Calculated properties

SiWO5 (space group #6), biaxially strained by +0.5% in the (001) plane by GLLB-SC (remark: doubtful) => harmonic average of the effective mass of holes over crystal directions 5.187 m_0
Ta3SiGe4 (space group #215) by PBE => crystal density 7.256 g/cm^3, ⟨d_NN⟩ 2.477 Å, a-axis length 5.820 Å, avg. NN distance at the Ta site (4 neighbors) 2.551 Å